Relaxed structures from a DFT study of these cases:
- Zn on In's site with added H near the interface of amorphous HfO2 on amorphous In2O3
- Zn on In's site near the interface of amorphous HfO2 on amorphous In2O3

They can include metastable forms and reference structures, such as a clean host or a free molecule. Learned potentials proposed many of the starting structures, and made any amorphous part.

A periodic cell (Hf40In51O158Zn, charge +2, net moment 1 μB), relaxed in r2SCAN:
250
Lattice="11 0 0 0 11 0 0 0 26.2338" pbc="T T T"
O 10.905 9.486 0.038
Hf 5.406 5.476 0.18
O 5.859 9.48 0.247
O 9.531 7.168 0.29
Hf 7.74 8.183 0.261
O 10.976 4.558 0.44
O 1.097 0.848 0.561
O 3.807 6.522 0.587
In 9.839 0.217 0.656
In 1.74 5.723 0.736
O 7.744 0.86 0.768
O 2.732 3.706 1.005
O 2.814 9.707 1.137
In 5.746 0.353 1.413
In 0.782 2.887 1.386
In 4.363 8.344 1.469
O 3.807 1.312 1.629
O 8.675 9.352 1.746
O 9.924 1.97 1.909
O 6.556 7.433 1.853
In 7.95 2.827 2.012
O 5.577 4.639 1.978
In 10.681 8.381 1.967
O 1.45 7.32 2.153
In 2.138 0.182 2.466
O 6.131 2.022 2.695
In 4.244 3.103 2.743
O 8.369 4.757 2.749
O 1.061 4.811 2.929
O 0.197 10.247 3.102
O 5.593 10.142 3.213
O 1.371 1.993 3.289
In 6.657 5.834 3.3
O 4.186 7.556 3.428
In 7.389 9.028 3.377
In 10.151 5.309 3.601
In 2.353 6.505 3.836
O 9.996 7.443 3.79
In 10.303 1.464 3.935
O 8.275 2.054 4.156
O 3.571 4.529 4.252
O 2.639 10.65 4.535
In 6.353 0.927 4.628
O 7.16 7.383 4.639
O 4.36 2.007 4.717
In 1.663 3.61 4.66
In 4.167 9.121 4.821
O 10.512 3.464 4.867
O 7.882 10.372 4.917
In 0.788 9.687 5.077
O 6.458 4.801 5.235
O 2.213 8.121 5.349
O 9.162 5.463 5.629
O 1.379 5.615 5.613
O 10.648 0.53 5.738
In 8.311 3.478 5.697
In 9.13 7.516 5.742
In 4.847 3.656 5.946
O 5.079 10.638 6.098
In 3.239 0.874 6.219
O 6.694 2.253 6.372
O 1.852 2.611 6.504
In 6.26 6.5 6.481
O 10.402 8.983 6.528
O 4.653 7.885 6.569
In 8.916 10.555 6.693
In 10.799 4.902 6.894
In 2.67 6.775 7.017
O 7.593 8.078 7.162
O 4.406 5.323 7.372
In 0.294 1.641 7.535
O 9.604 3.215 7.549
O 4.206 2.34 7.584
O 1.857 10.961 7.658
In 5.655 9.323 7.835
O 10.057 6.511 8.086
In 5.991 1.315 8.158
O 1.569 5.035 8.177
O 7.393 10.707 8.178
O 10.092 0.193 8.408
O 7.289 5.46 8.393
In 2.864 3.539 8.608
O 1.693 7.738 8.586
In 0.464 9.426 8.575
O 4.635 10.831 8.884
In 8.307 7.329 9.004
O 5.844 7.813 9.312
O 1.421 2.174 9.403
O 6.615 2.793 9.409
In 8.471 3.801 9.409
In 5.451 5.676 9.352
In 0.552 6.16 9.59
In 2.813 0.414 9.681
O 9.642 8.952 9.689
In 8.689 0.012 10.006
O 4.157 4.244 10.127
O 10.223 4.609 10.23
O 1.468 10.044 10.451
O 9.315 1.996 10.658
O 6.695 0.304 10.851
In 0.269 2.916 11.066
O 3.497 7.285 11.092
O 8.022 7.279 11.063
O 3.672 1.587 11.228
In 5.462 2.731 11.154
Zn 5.384 8.074 11.172
O 0.486 7.137 11.404
O 7.373 4.208 11.465
O 5.586 6.057 11.524
O 1.645 4.618 11.553
In 9.705 8.29 11.768
In 1.984 8.584 11.806
In 3.571 5.338 11.982
O 8.9 10.266 12.049
O 6.741 1.126 12.11
In 8.379 2.68 12.485
In 7.55 6 12.608
O 0.842 1.539 12.75
O 10.217 3.694 12.946
In 0.149 5.529 12.852
O 5.77 8.719 12.914
O 4.556 3.591 12.975
In 2.889 2.234 13.083
O 0.235 9.024 13.235
In 7.139 10.203 13.263
O 9.453 6.817 13.367
O 3.126 9.02 13.469
In 10.354 10.876 13.46
O 9.236 1.525 14.033
O 3.921 6.016 14.042
O 7.109 3.19 14.172
O 1.663 3.8 14.198
O 6.651 5.857 14.453
O 3.643 0.954 14.551
Hf 0.115 2.603 14.611
Hf 4.508 8.033 14.611
O 8.855 9.351 14.622
O 0.755 6.32 14.712
Hf 5.433 4.177 14.812
In 2.225 10.369 14.761
O 6.882 0.281 15.071
Hf 10.431 7.933 15.128
O 0.506 0.504 15.175
Hf 2.438 5.434 15.483
O 6.272 8.358 15.49
Hf 7.957 2.094 15.695
O 9.631 3.535 15.679
O 1.192 8.782 15.699
O 3.626 3.784 15.863
O 3.875 9.674 16.014
Hf 4.91 0.566 16.183
O 9.154 6.415 16.181
O 3.389 7.132 16.229
O 5.91 2.51 16.305
Hf 7.131 6.761 16.371
Hf 8.081 9.932 16.479
O 9.165 0.68 16.604
O 0.899 2.45 16.599
O 5.74 5.254 16.648
O 9.924 8.997 16.918
Hf 9.363 4.681 17.308
Hf 2.343 8.489 17.342
Hf 0.129 0.772 17.421
O 1.829 5.015 17.354
O 6.282 10.702 17.436
O 8.047 3.14 17.543
O 3.614 1.077 17.585
Hf 2.593 3.067 17.645
O 7.493 8.296 17.65
O 1.424 10.302 17.929
Hf 6.263 3.932 18.03
O 0.788 7.405 18.105
O 7.641 5.573 18.237
O 4.418 3.365 18.536
O 10.644 4.43 18.753
O 8.547 10.193 18.812
O 1.506 1.622 18.938
Hf 10.144 8.562 18.941
O 10.076 1.523 19.023
Hf 6.58 9.616 19.101
O 3.207 8.972 19.181
Hf 2.929 0.081 19.4
Hf 1.266 5.774 19.356
O 5.824 7.817 19.501
O 2.144 3.833 19.611
O 3.204 6.193 19.618
O 9.042 7.213 19.856
O 4.976 10.697 19.874
Hf 0.24 2.894 20.131
O 6.128 4.445 20.081
Hf 7.139 6.375 20.245
O 10.562 9.929 20.334
Hf 8.952 0.523 20.415
Hf 4.101 3.618 20.511
O 7.219 1.748 20.568
O 0.476 7.452 20.591
Hf 4.041 7.605 20.587
O 3.666 1.649 20.776
O 7.2 10.192 21.036
O 0.317 4.9 21.153
O 1.985 10.671 21.225
O 9.595 2.44 21.323
O 8.455 5.096 21.273
Hf 5.639 0.724 21.518
O 5.485 6.581 21.615
Hf 7.48 3.432 21.817
Hf 0.883 9.063 21.809
Hf 9.894 6.511 21.85
O 1.099 2.429 21.979
O 3.204 4.665 21.955
O 7.824 7.538 21.99
O 5.39 2.812 22.119
O 2.772 7.968 22.111
O 9.305 0.093 22.373
O 10.019 8.495 22.665
O 4.277 10.876 22.722
Hf 2.504 1.033 22.822
Hf 8.041 9.523 22.891
Hf 1.317 4.416 23.011
O 6.516 4.712 23.223
O 0.576 6.408 23.223
Hf 10.243 1.733 23.28
O 6.788 0.252 23.503
O 8.223 2.677 23.476
Hf 6.61 6.719 23.463
Hf 4.46 4.349 23.566
O 6.185 8.752 23.658
O 0.834 0.524 23.786
O 3.007 2.782 23.807
O 9.1 6.262 23.91
O 1.175 8.968 23.883
O 10.751 3.619 23.997
Hf 2.658 7.26 24.102
O 4.677 6.331 24.171
O 2.534 5.194 24.439
Hf 5.061 10.263 24.542
Hf 10.469 7.844 24.725
O 8.595 9.011 24.821
O 3.165 0.405 24.862
O 9.39 1.065 25.025
O 3.548 8.881 24.952
Hf 7.459 1.72 25.098
In 9.406 4.714 25.336
O 4.966 3.804 25.464
O 5.511 1.09 25.588
O 6.898 6.546 25.569
O 1.264 7.273 25.628
Hf 1.81 10.084 25.583
In 3.544 2.216 25.893
O 7.88 3.507 26.133

A periodic cell (Hf40In51O158Zn, charge +1), relaxed in r2SCAN:
250
Lattice="11 0 0 0 11 0 0 0 26.2338" pbc="T T T"
O 10.893 9.471 0.049
O 9.536 7.104 0.24
Hf 7.734 8.142 0.227
O 5.881 9.438 0.247
Hf 5.555 5.439 0.284
O 0.027 4.545 0.44
In 9.879 0.232 0.633
O 1.105 0.81 0.59
In 1.826 5.683 0.584
O 3.903 6.441 0.566
O 7.774 0.835 0.766
O 2.76 3.66 1.024
O 2.825 9.636 1.159
In 5.772 0.292 1.42
In 0.809 2.892 1.446
In 4.39 8.278 1.454
O 3.824 1.248 1.643
O 6.539 7.217 1.739
O 8.66 9.237 1.751
O 9.946 1.954 1.93
In 10.707 8.301 1.941
In 7.957 2.781 2.037
O 5.64 4.509 2.04
O 1.456 7.185 2.106
In 2.147 0.126 2.477
O 6.158 1.919 2.725
In 4.263 3.013 2.775
O 8.412 4.706 2.762
O 1.075 4.694 2.971
O 0.217 10.158 3.092
O 5.605 10.013 3.177
O 1.391 1.92 3.323
In 6.691 5.754 3.338
O 4.199 7.459 3.396
In 7.423 8.972 3.39
In 10.189 5.237 3.632
In 2.365 6.405 3.805
O 10.03 7.376 3.779
In 10.317 1.408 3.951
O 8.293 2.003 4.173
O 3.6 4.439 4.268
O 2.661 10.573 4.537
O 7.179 7.327 4.626
In 6.384 0.858 4.658
O 4.394 1.917 4.736
In 1.686 3.533 4.704
In 4.179 9.025 4.789
O 10.529 3.384 4.906
O 7.913 10.314 4.915
In 0.807 9.606 5.069
O 6.513 4.726 5.255
O 2.223 8.034 5.317
O 1.409 5.54 5.619
O 10.668 0.446 5.734
In 8.35 3.413 5.732
O 9.211 5.408 5.654
In 9.153 7.457 5.72
In 4.899 3.565 5.958
O 5.107 10.529 6.075
In 3.275 0.765 6.237
O 6.735 2.167 6.4
O 1.88 2.521 6.532
In 6.281 6.417 6.528
O 4.664 7.786 6.508
O 10.428 8.905 6.526
In 8.935 10.468 6.707
In 10.833 4.854 6.94
In 2.72 6.7 7.013
O 7.632 8.013 7.155
O 4.482 5.205 7.357
In 0.313 1.547 7.541
O 4.235 2.223 7.571
O 9.645 3.136 7.558
O 1.875 10.862 7.665
In 5.65 9.227 7.825
O 10.186 6.498 8.107
In 6.02 1.242 8.207
O 1.627 4.976 8.17
O 7.399 10.626 8.18
O 7.408 5.375 8.315
O 10.113 0.103 8.397
In 2.866 3.424 8.557
O 1.808 7.67 8.626
In 0.499 9.31 8.592
O 4.639 10.746 8.867
In 8.403 7.229 8.96
O 5.704 7.616 9.178
O 6.526 2.884 9.329
In 5.598 5.378 9.344
O 1.434 2.086 9.407
In 8.519 3.68 9.419
In 2.823 0.32 9.698
In 0.664 6.079 9.65
O 9.656 8.903 9.691
In 8.733 10.925 10.011
O 4.106 4.106 10.099
O 10.267 4.541 10.17
O 1.448 9.988 10.475
O 9.368 1.905 10.648
O 6.742 0.378 10.743
O 7.984 7.223 10.976
Zn 5.429 7.89 11.044
In 5.47 2.624 11.147
In 0.301 2.888 11.059
O 3.686 1.462 11.253
O 7.494 4.051 11.399
O 5.607 5.899 11.403
O 0.453 7.147 11.405
O 1.63 4.667 11.476
In 9.633 8.234 11.772
In 3.616 5.257 11.909
O 3.534 7.373 11.901
In 1.901 8.628 11.956
O 6.765 1.047 12.091
O 8.884 10.228 12.084
In 8.41 2.588 12.49
In 7.506 5.864 12.476
O 0.856 1.505 12.748
O 5.831 8.7 12.719
In 0.125 5.526 12.842
O 4.581 3.479 12.934
O 10.243 3.659 12.919
In 2.909 2.165 13.094
O 9.386 6.755 13.319
O 0.137 8.987 13.274
In 7.118 10.153 13.344
In 10.408 10.901 13.414
O 3.105 9.238 13.591
O 3.935 5.746 14.034
O 9.252 1.504 14.066
Hf 4.44 7.8 14.068
O 7.113 3.199 14.16
O 1.664 3.788 14.154
O 6.589 5.855 14.33
O 3.695 1.014 14.636
Hf 0.107 2.629 14.627
O 0.705 6.317 14.713
O 8.741 9.289 14.689
Hf 5.382 4.17 14.783
In 2.255 10.466 14.961
O 6.887 0.308 15.115
Hf 10.381 7.939 15.145
O 0.49 0.548 15.198
O 5.912 8.28 15.288
Hf 2.407 5.44 15.474
Hf 7.939 2.163 15.705
O 9.628 3.601 15.67
O 1.115 8.837 15.727
O 3.59 3.78 15.893
O 3.282 7.234 15.97
O 9.061 6.483 16.127
Hf 6.989 6.871 16.202
Hf 4.899 0.623 16.291
O 5.906 2.587 16.329
O 3.7 9.934 16.45
Hf 8.136 10.047 16.536
O 9.193 0.785 16.644
O 0.903 2.514 16.607
O 5.702 5.325 16.58
O 9.882 8.994 16.955
Hf 9.321 4.79 17.282
Hf 2.378 8.521 17.28
O 1.849 5.095 17.372
Hf 0.123 0.852 17.464
O 8.036 3.237 17.534
O 7.281 8.426 17.47
O 6.355 10.896 17.514
O 3.633 1.252 17.702
Hf 2.588 3.127 17.673
Hf 6.242 4.037 18.001
O 1.315 10.312 18.009
O 0.782 7.429 18.103
O 7.588 5.672 18.203
O 4.391 3.566 18.545
O 10.616 4.503 18.733
O 8.559 10.188 18.828
O 10.038 1.585 19.049
O 1.466 1.671 18.965
Hf 10.234 8.63 18.963
Hf 6.565 9.668 19.088
O 3.15 8.984 19.196
Hf 1.256 5.829 19.344
Hf 2.895 0.111 19.379
O 5.826 7.866 19.476
O 2.115 3.882 19.639
O 3.205 6.21 19.64
O 9.043 7.297 19.807
O 4.941 10.699 19.882
Hf 0.207 2.966 20.135
O 6.162 4.474 20.083
Hf 7.154 6.421 20.2
Hf 8.939 0.555 20.433
O 10.56 10.008 20.389
Hf 4.093 3.701 20.521
O 7.208 1.787 20.587
O 0.478 7.522 20.592
Hf 4.037 7.662 20.552
O 3.687 1.712 20.74
O 7.185 10.237 21.036
O 0.288 4.959 21.163
O 2.001 10.739 21.233
O 9.574 2.498 21.34
O 8.455 5.155 21.262
Hf 5.604 0.782 21.488
O 5.496 6.611 21.553
Hf 7.47 3.487 21.81
Hf 9.894 6.567 21.841
Hf 0.893 9.13 21.816
O 1.091 2.496 21.986
O 3.188 4.71 22
O 7.831 7.588 21.981
O 5.374 2.865 22.124
O 2.789 8.047 22.087
O 9.276 0.151 22.394
O 10.027 8.546 22.669
O 4.282 10.953 22.744
Hf 2.482 1.082 22.837
Hf 8.036 9.563 22.895
Hf 1.305 4.464 23.021
O 6.501 4.751 23.219
O 0.641 6.481 23.198
Hf 10.23 1.8 23.281
Hf 6.542 6.766 23.392
O 8.192 2.717 23.486
O 6.799 0.278 23.551
Hf 4.461 4.372 23.601
O 6.169 8.797 23.634
O 0.81 0.583 23.768
O 3.018 2.804 23.84
O 9.193 6.282 23.885
O 1.188 9.031 23.873
O 10.735 3.679 24.004
O 4.611 6.391 24.035
Hf 2.664 7.293 24.046
O 2.497 5.219 24.51
Hf 5.06 10.294 24.537
Hf 10.486 7.867 24.699
O 8.595 9.014 24.82
O 3.145 0.403 24.889
O 3.565 8.888 24.943
O 9.401 1.128 25.037
Hf 7.464 1.744 25.104
In 9.416 4.783 25.391
O 4.991 3.84 25.492
O 6.905 6.539 25.47
O 5.514 1.097 25.624
O 1.302 7.355 25.621
Hf 1.831 10.044 25.62
In 3.571 2.209 25.911
O 7.868 3.552 26.168

A periodic cell (Hf40In51O158Zn, charge -1), relaxed in r2SCAN:
250
Lattice="11 0 0 0 11 0 0 0 26.2338" pbc="T T T"
O 10.911 9.541 0.036
Hf 7.712 8.242 0.204
O 5.892 9.56 0.195
Hf 5.452 5.628 0.26
O 9.521 7.206 0.257
O 10.978 4.633 0.416
In 9.841 0.284 0.606
O 1.093 0.883 0.561
O 3.816 6.637 0.61
O 7.747 0.927 0.72
In 1.753 5.798 0.744
O 2.716 3.765 0.987
O 2.846 9.733 1.146
In 5.746 0.435 1.347
In 0.77 2.957 1.394
O 3.789 1.355 1.57
In 4.426 8.435 1.588
O 6.477 7.384 1.71
O 8.692 9.408 1.654
O 9.919 2.032 1.86
In 7.951 2.946 2.009
O 5.549 4.745 2.04
In 10.695 8.421 1.955
O 1.48 7.374 2.207
In 2.157 0.21 2.469
O 6.108 2.115 2.598
In 4.191 3.182 2.652
O 1.023 4.838 2.867
O 8.235 4.807 3.001
O 5.604 10.147 3.068
O 0.221 10.252 3.109
O 1.377 2.01 3.275
In 7.468 9.168 3.296
In 6.468 6.012 3.453
O 4.286 7.554 3.531
In 10.145 5.378 3.604
O 9.925 7.483 3.724
In 10.286 1.45 3.883
In 2.381 6.531 3.877
O 8.261 2.068 4.042
O 3.494 4.614 4.158
In 6.343 1.006 4.49
O 2.715 10.563 4.47
O 4.292 2.114 4.555
In 1.587 3.661 4.642
O 7.116 7.637 4.569
O 10.444 3.463 4.708
O 7.959 10.506 4.787
In 4.306 9.081 5.019
In 0.861 9.653 5.097
O 6.415 5.07 5.396
O 2.291 8.092 5.417
In 8.297 3.612 5.497
O 1.268 5.623 5.582
O 10.724 0.499 5.666
O 9.245 5.497 5.694
In 8.933 7.52 5.67
In 4.809 3.763 5.779
In 3.215 0.93 6.047
O 5.137 10.861 5.973
O 6.665 2.447 6.14
O 1.81 2.59 6.435
O 10.383 8.877 6.441
In 9.016 10.553 6.561
O 4.705 8.04 6.83
In 10.774 4.893 7.028
In 2.646 6.73 7.073
O 4.182 5.219 7.215
In 6.019 6.347 7.171
O 7.63 7.837 7.293
O 4.228 2.348 7.388
O 9.647 3.028 7.363
In 0.34 1.527 7.52
O 1.895 10.86 7.474
In 5.984 1.267 7.712
O 7.452 10.777 7.873
O 1.588 4.992 8.142
O 10.18 6.468 8.294
In 5.946 9.212 8.29
O 10.17 10.994 8.365
In 2.923 3.51 8.483
O 7.343 4.991 8.517
In 0.322 9.11 8.578
O 1.768 7.642 8.706
O 4.67 10.89 8.849
In 8.326 6.974 9.116
O 5.937 7.313 9.205
In 8.673 3.321 9.283
O 1.515 2.05 9.352
In 2.652 0.193 9.494
O 6.627 2.251 9.491
O 9.582 8.749 9.732
In 0.705 5.956 9.767
O 10.434 4.236 9.859
In 8.705 10.715 9.949
O 4.03 4.015 10.126
In 6.029 4.372 10.07
O 6.78 9.898 10.271
O 1.35 9.877 10.424
O 9.363 1.684 10.626
In 5.654 0.613 10.708
In 0.335 2.819 11.074
Zn 5.808 7.611 11.108
O 3.668 0.821 11.249
O 7.812 4.066 11.234
O 7.996 7.063 11.161
O 1.601 4.643 11.477
O 0.446 7.074 11.493
O 5.708 5.662 11.697
O 3.607 7.281 11.843
In 9.639 8.172 11.848
In 3.624 5.159 11.916
In 1.969 8.543 11.902
O 8.968 10.19 12.095
O 6.712 0.971 12.419
In 8.238 2.424 12.4
O 0.997 1.547 12.746
In 7.668 5.649 12.7
O 10.191 3.609 12.831
O 5.898 8.628 12.763
In 3.135 1.887 12.911
In 0.199 5.457 13.005
O 4.404 3.449 13.079
O 0.17 8.988 13.322
O 9.446 6.696 13.434
In 7.173 10.14 13.36
In 10.47 10.93 13.356
O 3.124 9.137 13.592
O 9.257 1.518 14.028
Hf 4.548 7.758 14.035
O 7.188 3.441 14.129
O 3.886 5.772 14.093
O 1.452 4.043 14.255
O 6.497 6.012 14.387
O 3.727 0.917 14.629
Hf 0.108 2.652 14.596
O 8.69 9.277 14.738
Hf 5.294 4.212 14.756
O 0.714 6.461 14.824
In 2.27 10.403 14.937
O 6.909 0.354 15.184
O 0.521 0.554 15.16
Hf 10.387 7.997 15.19
O 5.855 8.37 15.396
Hf 2.382 5.513 15.541
Hf 7.927 2.224 15.625
O 9.654 3.645 15.651
O 1.12 8.894 15.807
O 3.53 3.804 15.923
O 3.296 7.253 16.098
O 9.032 6.537 16.174
Hf 4.907 0.639 16.302
O 5.881 2.631 16.255
Hf 6.947 6.933 16.252
O 3.665 9.988 16.538
O 9.191 0.858 16.629
O 0.906 2.506 16.598
O 5.656 5.371 16.615
Hf 8.12 10.118 16.56
O 9.893 9.094 16.986
Hf 9.318 4.822 17.26
Hf 2.394 8.549 17.33
Hf 0.111 0.861 17.446
O 1.811 5.111 17.429
O 8.009 3.283 17.469
O 7.303 8.479 17.529
O 6.337 10.932 17.559
O 3.642 1.296 17.718
Hf 2.574 3.151 17.671
Hf 6.224 4.075 17.983
O 0.761 7.462 18.135
O 1.269 10.328 18.105
O 7.576 5.7 18.221
O 4.385 3.591 18.554
O 10.587 4.532 18.746
O 8.553 10.257 18.846
O 10.037 1.621 19.038
O 1.459 1.704 18.967
Hf 10.25 8.697 18.975
Hf 6.562 9.705 19.113
O 3.145 9.017 19.263
Hf 2.889 0.148 19.377
Hf 1.244 5.861 19.356
O 5.808 7.903 19.51
O 2.108 3.912 19.663
O 3.195 6.246 19.658
O 9.057 7.341 19.812
O 4.937 10.751 19.893
Hf 0.205 3.003 20.118
O 6.154 4.523 20.084
Hf 7.155 6.465 20.191
Hf 8.937 0.609 20.428
O 10.541 10.057 20.43
Hf 4.086 3.744 20.523
O 7.205 1.842 20.58
O 0.485 7.583 20.626
Hf 4.025 7.683 20.596
O 3.67 1.758 20.765
O 7.18 10.295 21.045
O 0.283 5.019 21.165
O 1.999 10.78 21.241
O 9.573 2.553 21.328
O 8.444 5.216 21.277
Hf 5.606 0.833 21.49
O 5.503 6.644 21.594
Hf 7.462 3.541 21.801
Hf 9.889 6.636 21.838
Hf 0.894 9.184 21.844
O 1.084 2.548 21.985
O 3.199 4.776 21.995
O 7.835 7.661 21.964
O 5.377 2.915 22.128
O 2.785 8.065 22.14
O 9.265 0.218 22.396
O 10.027 8.606 22.688
O 4.281 10.991 22.729
Hf 2.493 1.135 22.814
Hf 8.039 9.624 22.889
Hf 1.309 4.53 23.012
O 6.506 4.795 23.236
O 0.587 6.517 23.237
Hf 10.241 1.852 23.261
Hf 6.598 6.808 23.403
O 6.8 0.338 23.531
O 8.213 2.796 23.475
Hf 4.462 4.45 23.607
O 6.183 8.843 23.636
O 0.812 0.613 23.735
O 3.017 2.873 23.819
O 9.116 6.357 23.875
O 1.185 9.059 23.906
O 10.745 3.729 23.995
O 4.658 6.449 24.132
Hf 2.668 7.344 24.112
O 2.52 5.28 24.472
Hf 5.064 10.349 24.529
Hf 10.479 7.928 24.721
O 8.603 9.1 24.814
O 3.141 0.48 24.858
O 3.562 8.97 24.935
O 9.402 1.184 25.01
Hf 7.463 1.816 25.081
In 9.4 4.834 25.33
O 4.96 3.956 25.521
O 6.921 6.61 25.486
O 5.495 1.21 25.551
Hf 1.839 10.133 25.616
O 1.275 7.372 25.657
In 3.549 2.303 25.867
O 7.889 3.616 26.153

A periodic cell (Hf40In51O158Zn, net moment 1 μB), relaxed in r2SCAN:
250
Lattice="11 0 0 0 11 0 0 0 26.2338" pbc="T T T"
O 10.902 9.536 0.032
Hf 7.712 8.231 0.213
O 5.884 9.547 0.201
Hf 5.471 5.619 0.278
O 9.521 7.2 0.255
O 10.988 4.625 0.412
In 9.845 0.285 0.607
O 1.088 0.873 0.563
O 3.824 6.616 0.598
O 7.749 0.921 0.721
In 1.763 5.786 0.722
O 2.722 3.753 0.988
O 2.841 9.723 1.144
In 5.747 0.422 1.352
In 0.773 2.953 1.4
O 3.792 1.341 1.571
In 4.416 8.416 1.572
O 6.468 7.346 1.689
O 8.686 9.394 1.666
O 9.921 2.027 1.868
In 7.952 2.929 2.016
O 5.557 4.723 2.048
In 10.701 8.409 1.951
O 1.484 7.353 2.191
In 2.156 0.2 2.469
O 6.109 2.101 2.605
In 4.194 3.165 2.657
O 1.022 4.817 2.869
O 8.243 4.788 3.004
O 0.219 10.24 3.106
O 5.616 10.153 3.093
O 1.377 1.997 3.279
In 7.475 9.175 3.317
In 6.48 5.993 3.448
O 4.282 7.551 3.519
In 10.15 5.364 3.605
O 9.95 7.473 3.729
In 10.291 1.443 3.892
In 2.381 6.519 3.867
O 8.262 2.043 4.049
O 3.499 4.599 4.158
In 6.335 0.992 4.501
O 2.712 10.556 4.473
O 4.297 2.093 4.565
In 1.595 3.647 4.641
O 7.127 7.617 4.555
O 10.448 3.454 4.73
O 7.931 10.482 4.849
In 4.295 9.077 5.005
In 0.851 9.642 5.092
O 6.414 5.047 5.392
O 2.284 8.083 5.409
In 8.294 3.596 5.498
O 1.274 5.613 5.575
O 10.711 0.481 5.673
O 9.235 5.486 5.69
In 8.945 7.513 5.658
In 4.804 3.746 5.784
O 5.135 10.841 6.007
In 3.209 0.918 6.054
O 6.668 2.425 6.155
O 1.809 2.576 6.433
O 10.382 8.871 6.453
In 9.002 10.54 6.602
O 4.696 8.019 6.808
In 10.776 4.867 7.001
In 6.021 6.332 7.141
In 2.634 6.715 7.065
O 4.18 5.208 7.213
O 7.626 7.836 7.268
O 4.221 2.334 7.404
O 9.64 3.019 7.375
In 0.33 1.524 7.518
O 1.887 10.853 7.481
In 5.981 1.259 7.726
O 7.443 10.745 7.976
O 1.577 4.97 8.134
O 10.201 6.453 8.266
In 5.899 9.183 8.254
O 10.155 0 8.377
In 2.929 3.511 8.493
O 7.356 4.981 8.511
In 0.324 9.108 8.56
O 1.772 7.631 8.708
O 4.67 10.871 8.86
In 8.354 6.954 9.06
O 5.941 7.285 9.182
In 8.655 3.306 9.289
O 1.503 2.062 9.355
In 2.64 0.211 9.484
O 6.607 2.243 9.51
O 9.562 8.748 9.707
In 0.703 5.938 9.756
O 10.4 4.238 9.899
In 8.669 10.691 9.959
O 4.034 4.073 10.126
In 6.022 4.451 10.069
O 6.687 9.758 10.356
O 1.321 9.898 10.385
O 9.321 1.674 10.637
In 5.635 0.591 10.701
In 0.324 2.814 11.091
O 8.029 7.041 11.124
Zn 6.066 7.749 11.069
O 3.656 0.845 11.231
O 7.76 4.07 11.258
O 1.606 4.653 11.475
O 0.416 7.08 11.462
O 5.694 5.804 11.677
In 9.637 8.182 11.824
In 3.634 5.175 11.93
In 1.869 8.619 11.906
O 3.411 7.267 12.113
O 8.915 10.173 12.093
O 6.683 0.934 12.413
In 8.204 2.406 12.395
In 7.682 5.655 12.684
O 1.014 1.6 12.779
O 10.176 3.644 12.845
In 3.14 1.917 12.893
O 5.918 8.54 12.876
In 0.208 5.484 12.985
O 4.429 3.473 13.053
O 0.158 8.983 13.302
O 9.445 6.739 13.439
In 7.143 10.146 13.399
O 3.09 9.337 13.516
In 10.322 10.848 13.529
O 9.248 1.544 14.034
Hf 4.296 7.803 14.015
O 7.153 3.32 14.119
O 3.97 5.752 14.139
O 1.462 4.084 14.257
O 6.67 5.844 14.467
O 3.744 1.009 14.649
Hf 0.115 2.675 14.566
O 8.8 9.409 14.719
Hf 5.318 4.172 14.767
O 0.744 6.478 14.817
In 2.271 10.515 14.954
O 6.915 0.342 15.206
O 0.5 0.597 15.187
Hf 10.409 7.981 15.185
O 5.971 8.354 15.169
Hf 2.411 5.492 15.524
Hf 7.942 2.231 15.651
O 9.643 3.648 15.653
O 1.108 8.958 15.778
O 3.536 3.783 15.922
O 3.286 7.353 15.941
O 9.05 6.528 16.182
Hf 6.992 6.847 16.239
Hf 4.925 0.673 16.313
O 5.899 2.65 16.287
O 3.744 9.973 16.457
O 9.217 0.865 16.643
O 0.915 2.558 16.596
O 5.613 5.386 16.638
Hf 8.147 10.141 16.588
O 9.854 9.012 16.996
Hf 9.334 4.81 17.271
Hf 2.388 8.598 17.299
O 1.882 5.158 17.428
O 7.126 8.525 17.38
Hf 0.14 0.914 17.452
O 8.018 3.292 17.499
O 6.366 0.02 17.594
O 3.629 1.285 17.717
Hf 2.587 3.165 17.681
Hf 6.224 4.084 17.994
O 1.33 10.371 18.033
O 0.804 7.487 18.121
O 7.574 5.725 18.19
O 4.399 3.566 18.568
O 10.626 4.546 18.732
O 8.541 10.209 18.826
O 10.04 1.633 19.041
O 1.464 1.724 18.977
Hf 10.253 8.673 18.984
Hf 6.531 9.731 19.108
O 3.166 9.039 19.215
Hf 2.899 0.167 19.398
Hf 1.273 5.878 19.36
O 5.829 7.912 19.491
O 2.123 3.931 19.663
O 3.216 6.27 19.665
O 9.037 7.344 19.791
O 4.934 10.75 19.922
Hf 0.211 3.018 20.133
O 6.161 4.533 20.087
Hf 7.149 6.471 20.206
Hf 8.938 0.606 20.419
O 10.553 10.064 20.401
Hf 4.098 3.739 20.538
O 7.21 1.84 20.58
O 0.476 7.582 20.609
Hf 4.039 7.717 20.588
O 3.669 1.76 20.779
O 7.191 10.29 21.03
O 0.292 5.019 21.163
O 1.993 10.781 21.238
O 9.573 2.551 21.328
O 8.461 5.209 21.258
Hf 5.626 0.833 21.527
O 5.499 6.671 21.581
Hf 7.474 3.541 21.799
Hf 9.895 6.624 21.845
Hf 0.893 9.184 21.843
O 1.089 2.551 21.982
O 3.207 4.775 21.998
O 7.839 7.647 21.967
O 5.388 2.91 22.134
O 2.778 8.08 22.119
O 9.269 0.213 22.38
O 10.025 8.604 22.677
O 4.269 10.986 22.731
Hf 2.493 1.136 22.821
Hf 8.04 9.621 22.883
Hf 1.317 4.524 23.017
O 6.504 4.811 23.21
O 0.607 6.522 23.221
Hf 10.238 1.85 23.264
Hf 6.582 6.819 23.407
O 6.787 0.349 23.5
O 8.213 2.801 23.479
Hf 4.466 4.451 23.616
O 6.177 8.855 23.619
O 0.808 0.614 23.733
O 3.018 2.873 23.821
O 9.143 6.349 23.874
O 1.18 9.063 23.9
O 10.748 3.726 23.991
O 4.647 6.456 24.108
Hf 2.661 7.344 24.098
O 2.52 5.279 24.48
Hf 5.054 10.344 24.53
Hf 10.478 7.927 24.72
O 8.591 9.085 24.807
O 3.137 0.479 24.863
O 3.557 8.967 24.929
O 9.392 1.172 25.003
Hf 7.461 1.822 25.087
In 9.406 4.829 25.335
O 5.5 1.198 25.55
O 4.976 3.952 25.52
O 6.923 6.605 25.473
O 1.275 7.373 25.648
Hf 1.833 10.13 25.618
In 3.556 2.299 25.87
O 7.892 3.612 26.156
